We ran scalar-relativistic r2SCAN on a single gas-phase pair of neutral Mo and Sb atoms (lowest-energy state found, μ > 0 for Sb(δ+) polarity) and found that its dipole at 1.4 Å internuclear separation is 0.79 D, its dipole at 1.5 Å internuclear separation is 0.39 D, its dipole at 1.6 Å internuclear separation is -0.66 D, its dipole at 1.8 Å internuclear separation is -1.85 D, its dipole at 2 Å internuclear separation is -2.52 D and its dipole at 2.2 Å internuclear separation is -2.96 D.
When gaseous Sc(NCO)3 (name: tris(isocyanato)scandium) is calculated with ωB97M-V without VV10//ωB97X-D3(BJ), the dipole moment is 0.03 D.
When a single gas-phase pair of neutral Y and Tl atoms (lowest-energy state found, μ > 0 for Tl(δ+) polarity) is calculated with scalar-relativistic r2SCAN, the dipole at 1.4 Å internuclear separation is -5.55 D, the dipole at 1.5 Å internuclear separation is -4.95 D, the dipole at 1.6 Å internuclear separation is -4.34 D, the dipole at 1.8 Å internuclear separation is -3.37 D, the dipole at 2 Å internuclear separation is -2.79 D and the dipole at 2.2 Å internuclear separation is -0.72 D.
When gaseous HfMe3 is calculated with PBE0-D3(BJ), the dipole moment is 0.20 D, the energy of the highest occupied molecular orbital is -4.67 eV, the computed HOMO-LUMO separation is 3.31 eV, the E_ZPE is 263.0 kJ mol⁻¹, the S°(298 K) is 395 J/(mol K) and the harmonic wavenumber of the strongest infrared band is 1161 cm-1.
When gaseous ScMe2(OH) (name: hydroxodimethylscandium) is calculated with ωB97M-V without VV10//ωB97X-D3(BJ), the dipole moment is 1.56 D.
When gaseous MnO(OH) (name: hydroxooxomanganese) is calculated with ωB97M-V without VV10//ωB97X-D3(BJ) (remark: spin-contaminated), the dipole moment is 2.15 D.
When gaseous Rh(CO)2(NO) (name: dicarbonyl(nitrosyl)rhodium) is calculated with ωB97M-V without VV10//ωB97X-D3(BJ), the dipole moment is 0.34 D.
When gaseous MoO2Cl2(OH2) is calculated with PBE0-D3(BJ), the dipole moment is 4.13 D, the energy of the highest occupied molecular orbital is -9.43 eV, the computed HOMO-LUMO separation is 6.36 eV, the E_ZPE is 90.2 kJ mol⁻¹, the S°(298 K) is 394 J/(mol K) and the harmonic wavenumber of the strongest infrared band is 396 cm-1.
We ran scalar-relativistic r2SCAN on an isolated pair of neutral Sr and Tc atoms (lowest electronic state found, positive if the Tc end is positive) and found that its dipole at 0.3 Å internuclear separation is -2.12 D, its dipole at 0.35 Å internuclear separation is 2.89 D, its dipole at 0.4 Å internuclear separation is 4.55 D, its dipole at 0.45 Å internuclear separation is 0.97 D, its dipole at 0.5 Å internuclear separation is 0.94 D and its dipole at 0.6 Å internuclear separation is 0.52 D.
When gaseous GeHMe3 is calculated with PBE0-D3(BJ), the dipole moment is 0.51 D, the energy of the highest occupied molecular orbital is -8.25 eV, the computed HOMO-LUMO separation is 8.06 eV, the E_ZPE is 308.7 kJ mol⁻¹, the S°(298 K) is 348 J/(mol K) and the harmonic wavenumber of the strongest infrared band is 845 cm-1.
We ran ωB97M-V without VV10//ωB97X-D3(BJ) on gaseous MgH (name: magnesium monohydride) and found that its dipole moment is 1.55 D.
We ran ωB97M-V without VV10//ωB97X-D3(BJ) on gaseous SeO2F2 (name: difluorodioxoselenium) and found that its dipole moment is 0.71 D.
When gaseous ZrCp2(NMe2)2 is calculated with PBE0-D3(BJ), the dipole moment is 0.66 D, the energy of the highest occupied molecular orbital is -5.26 eV, the computed HOMO-LUMO separation is 4.73 eV, the E_ZPE is 873.8 kJ mol⁻¹, the S°(298 K) is 571 J/(mol K) and the harmonic wavenumber of the strongest infrared band is 2948 cm-1.
When a single gas-phase pair of neutral W and Hg atoms (lowest-energy state found, μ > 0 for Hg(δ+) polarity) is calculated with scalar-relativistic r2SCAN, the dipole at 1 Å internuclear separation is -0.48 D, the dipole at 1.1 Å internuclear separation is -0.89 D, the dipole at 1.2 Å internuclear separation is -1.46 D, the dipole at 1.3 Å internuclear separation is -2.01 D, the dipole at 1.4 Å internuclear separation is -2.23 D and the dipole at 1.5 Å internuclear separation is -0.40 D.
When gaseous InH(NMe3) (name: hydrido(trimethylamine)indium) is calculated with ωB97M-V without VV10//ωB97X-D3(BJ), the dipole moment is 3.70 D.
We ran PBE0-D3(BJ) on gaseous Zr(NHEt)(NMe2)3 and found that its dipole moment is 0.51 D, its energy of the highest occupied molecular orbital is -5.76 eV, its computed HOMO-LUMO separation is 5.46 eV, its E_ZPE is 852.7 kJ mol⁻¹, its S°(298 K) is 632 J/(mol K) and its harmonic wavenumber of the strongest infrared band is 2961 cm-1.
We ran ωB97X-D3(BJ) on gaseous RuH(PhEt)Cl (PhEt: ethylbenzene) and found that its dipole moment is 6.15 D.
When a single gas-phase pair of neutral Ne and Kr atoms (lowest-energy state found, μ > 0 for Kr(δ+) polarity) is calculated with scalar-relativistic r2SCAN, the dipole at 0.15 Å internuclear separation is 0.54 D, the dipole at 0.2 Å internuclear separation is 0.26 D, the dipole at 0.25 Å internuclear separation is -0.55 D, the dipole at 0.3 Å internuclear separation is -0.09 D, the dipole at 0.35 Å internuclear separation is 1.85 D and the dipole at 0.4 Å internuclear separation is 2.31 D.
We ran scalar-relativistic r2SCAN on a single gas-phase pair of neutral Mg and Co atoms (lowest-energy state found, μ > 0 for Co(δ+) polarity) and found that its dipole at 1.6 Å internuclear separation is 0.30 D, its dipole at 1.8 Å internuclear separation is -0.14 D, its dipole at 2 Å internuclear separation is -0.24 D and its dipole at 2.2 Å internuclear separation is -0.41 D.
When gaseous AuMe3(N2) is calculated with PBE0-D3(BJ), the dipole moment is 1.10 D, the energy of the highest occupied molecular orbital is -6.54 eV, the computed HOMO-LUMO separation is 4.80 eV, the E_ZPE is 306.7 kJ mol⁻¹, the S°(298 K) is 420 J/(mol K) and the harmonic wavenumber of the strongest infrared band is 3033 cm-1.
We ran ωB97X-D3(BJ) on gaseous Hf(CH3O)I3 and found that its dipole moment is 3.20 D.
When gaseous Rh(CH2CHCHCH2)(CH3) is calculated with ωB97X-D3(BJ), the dipole moment is 1.62 D.
We ran scalar-relativistic r2SCAN on a single gas-phase pair of neutral Pd and In atoms (lowest-energy state found, μ > 0 for In(δ+) polarity) and found that its dipole at 1.4 Å internuclear separation is 1.25 D, its dipole at 1.5 Å internuclear separation is 1.17 D, its dipole at 1.6 Å internuclear separation is 1.03 D, its dipole at 1.8 Å internuclear separation is 0.71 D, its dipole at 2 Å internuclear separation is 0.53 D and its dipole at 2.2 Å internuclear separation is 0.56 D.
We ran scalar-relativistic r2SCAN on a single gas-phase pair of neutral He and Hf atoms (lowest-energy state found, μ > 0 for Hf(δ+) polarity) and found that its dipole at 0.8 Å internuclear separation is 1.43 D, its dipole at 0.9 Å internuclear separation is 1.31 D, its dipole at 1 Å internuclear separation is 1.04 D, its dipole at 1.1 Å internuclear separation is 0.70 D, its dipole at 1.2 Å internuclear separation is 0.33 D and its dipole at 1.3 Å internuclear separation is -0.03 D.
We ran scalar-relativistic r2SCAN on a single gas-phase pair of neutral Mg and Lu atoms (lowest-energy state found, μ > 0 for Lu(δ+) polarity) and found that its dipole at 0.6 Å internuclear separation is -0.34 D, its dipole at 0.7 Å internuclear separation is 0.88 D, its dipole at 0.8 Å internuclear separation is 1.09 D, its dipole at 0.9 Å internuclear separation is 2.66 D, its dipole at 1 Å internuclear separation is 2.99 D and its dipole at 1.1 Å internuclear separation is 3.15 D.
When gaseous Ti(N(CH3)2)3(CH3) is calculated with ωB97X-D3(BJ), the dipole moment is 1.30 D.
When gaseous Si(OH)2(OMe) (name: dihydroxo(methoxo)silicon) is calculated with ωB97M-V without VV10//ωB97X-D3(BJ), the dipole moment is 1.14 D.
When gaseous GeI2 (name: diiodogermylene) is calculated with ωB97M-V without VV10//ωB97X-D3(BJ), the dipole moment is 1.63 D.
We ran ωB97M-V without VV10//ωB97X-D3(BJ) on gaseous GeCl2(OMe2) (name: dichloro(dimethyl ether)germanium) and found that its dipole moment is 4.87 D.
We ran ωB97M-V without VV10//ωB97X-D3(BJ) on gaseous GeH2(OH)2 (name: dihydroxygermane) and found that its dipole moment is 0.09 D.
We ran PBE0-D3(BJ) on gaseous MoBr5 and found that its dipole moment is 1.70 D, its energy of the highest occupied molecular orbital is -7.49 eV, its computed HOMO-LUMO separation is 2.50 eV, its E_ZPE is 12.1 kJ mol⁻¹, its S°(298 K) is 459 J/(mol K) and its harmonic wavenumber of the strongest infrared band is 298 cm-1.
When gaseous Mo(CO)5(PH3) (name: pentacarbonyl(phosphine)molybdenum) is calculated with ωB97M-V without VV10//ωB97X-D3(BJ), the dipole moment is 3.45 D.